We ran mBEEF on Ca1 In8 La1 Y2 [R3m] (remark: doubtful: it includes the strain energy of another functional's geometry) and found that its formation energy referenced to the R3m phases of CaY<sub>3</sub>In<sub>8</sub> and CaLa<sub>3</sub>In<sub>8</sub> is 8.835 meV per atom.